Simulation summary

[r²SCAN shifted to the HSE06 gap] LiHoP4O12 (C2/c) (remark: 4f levels left out): E_onset (direct absorption, α = 1/μm) = 8.63 eV, computed energy difference ΔE (absorption onset minus band gap) = 0.54 eV, E_onset (direct absorption, α = 10/μm) = 9.09 eV, α_direct at λ = 589 nm = 0.00 per μm, ideal PCE at 0.5 μm absorber thickness (direct transitions only) = 0.0 %
[r²SCAN shifted to the HSE06 gap] MgAl₆O₁₀ (Cm): E_onset (direct absorption, α = 1/μm) = 6.10 eV, computed energy difference ΔE (absorption onset minus band gap) = 1.40 eV, E_onset (direct absorption, α = 10/μm) = 7.96 eV, α_direct at λ = 589 nm = 0.00 per μm, ideal PCE at 0.5 μm absorber thickness (direct transitions only) = 0.0 %
[r²SCAN shifted to the HSE06 gap] Na3Sc3SnO8 (R-3m): E_onset (direct absorption, α = 1/μm) = 5.21 eV, computed energy difference ΔE (absorption onset minus band gap) = 0.17 eV, E_onset (direct absorption, α = 10/μm) = 6.29 eV, α_direct at λ = 589 nm = 0.00 per μm, ideal PCE at 0.5 μm absorber thickness (direct transitions only) = 0.0 %
[r²SCAN+rVV10 shifted to the HSE06 gap] GaHCl₂ (C2/c): E_onset (direct absorption, α = 1/μm) = 6.32 eV, computed energy difference ΔE (absorption onset minus band gap) = 0.13 eV, E_onset (direct absorption, α = 10/μm) = 6.46 eV, α_direct at λ = 589 nm = 0.00 per μm, ideal PCE at 0.5 μm absorber thickness (direct transitions only) = 0.0 %
[r²SCAN shifted to the HSE06 gap] NaCaGdF6 (P3): E_onset (direct absorption, α = 1/μm) = 9.82 eV, computed energy difference ΔE (absorption onset minus band gap) = 0.04 eV, E_onset (direct absorption, α = 10/μm) = 10.21 eV, α_direct at λ = 589 nm = 0.00 per μm, ideal PCE at 0.5 μm absorber thickness (direct transitions only) = 0.0 %
[r²SCAN shifted to the HSE06 gap + spin-orbit coupling] Fr₂GeF₆ (P-3m1): E_onset (direct absorption, α = 1/μm) = 8.08 eV, computed energy difference ΔE (absorption onset minus band gap) = 0.06 eV, E_onset (direct absorption, α = 10/μm) = 8.91 eV, α_direct at λ = 589 nm = 0.00 per μm, ideal PCE at 0.5 μm absorber thickness (direct transitions only) = 0.0 %
[r²SCAN shifted to the HSE06 gap] SiO₂ (Pnnm): E_onset (direct absorption, α = 1/μm) = 9.13 eV, computed energy difference ΔE (absorption onset minus band gap) = 1.68 eV, E_onset (direct absorption, α = 10/μm) = 9.54 eV, α_direct at λ = 589 nm = 0.00 per μm, ideal PCE at 0.5 μm absorber thickness (direct transitions only) = 0.0 %
[r²SCAN+U+rVV10 shifted to the HSE06 gap] LiAgMn₂Br₆ (R3): E_onset (direct absorption, α = 1/μm) = 4.41 eV, computed energy difference ΔE (absorption onset minus band gap) = 0.33 eV, E_onset (direct absorption, α = 10/μm) = 4.72 eV, α_direct at λ = 589 nm = 0.00 per μm, ideal PCE at 0.5 μm absorber thickness (direct transitions only) = 0.0 %